Computed values

beta-tungsten, lanthanum at a substitutional site (12-fold site), 3.12% La doping; MGGAC; density of states within about 0.4 eV of the Fermi level 0.515 states/eV per atom